Tl₂TeO₃ (thallium tellurite) (Pban) | DFT (r2SCAN) | enthalpy of formation -1.01 eV/atom
Ga₁₆Lu₆Os₆Si (Fm3̄m) | DFT (r2SCAN) | enthalpy of formation -0.50 eV/atom